{"compound": "unfunctionalized GaN(10-10)", "system": "ordered monolayer of the phosphonic acid C12H24F3O3P (R-PO(OH)2 → RPO3H* + H*, R = 12,12,12-trifluorododecyl, H* on a surface anion), 4.06 molecules per nm², 2 per cell", "method": "rev-vdW-DF2", "remark": "not checked against measurements; protons moved, so the layer isn't quite the equation's product", "energy change per molecule on reaction of the gas with the uncoated surface (negative if energy is released) [eV]": -5.17, "grafting energy per unit area from the vapour onto the ungrafted surface (negative = favourable) [eV/nm²]": -21.0}
{"compound": "amorphous ternary oxide containing gallium and zinc in a mole ratio of 5 to 1", "system": "Ga atom (bonded to 4 O at 1.82 to 1.90 Å) (the lower in coupling of 2 such), defect-free, quenched sample 5", "method": "HSE06 on r²SCAN geometries", "remark": "such values missed their lab check; a learned potential made the glass", "C_Q (e²qQ/h) of ⁷¹Ga [MHz]": -12.6}